Calculated properties

The reaction O-H* + MoF6 → O-MoF5* + HF on aminated monoclinic HfO2(001), with 3.8 bridging NH2 and 3.8 bridging OH per nm² (1.06 nm² cell, gas at 10 Pa) was studied in transition-state theory on r2SCAN+rVV10 (remark: this method missed its lab check on sticking probabilities; a lower path may exist; the slab has a lower form), where its log10(k_−1/s⁻¹) for the reverse step at 250 °C equals 10.0 and its log10 of the reactive uptake coefficient at 250 °C equals -0.2.